First-principles data

amorphous SiO₂ surface with an OH density of 4.1 nm⁻², bis(N,N'-diisopropylacetamidinato)cobalt adsorbed on a full inhibitor layer of (dimethylamino)trimethylsilane (bound by SiMe3(NMe2) + H* → SiC3H9* + C2H7N; 2.8 per nm²), A = 1.45 nm² per cell by transition-state theory on r²SCAN+rVV10 (remark: not checked against measurements; one patch of a glass that a learned potential made; the slab has a lower form; with estimated vibrations) → decadic logarithm of the molecular desorption rate constant in s⁻¹ at 150 °C 11.7
clean Ru(0001), tetrakis(dimethylamido)hafnium adsorbed on a full inhibitor layer of octylphosphonic acid (bound by OctPO3H2 → PC8H18O3* + ½ H2; 5.7 per nm²), less one molecule per cell,, A = 1.57 nm² per cell by transition-state theory on r²SCAN+rVV10 (remark: not checked against measurements; the reference layer relaxed to a lower form; with estimated vibrations) → decadic logarithm of the molecular desorption rate constant in s⁻¹ at 150 °C 11.6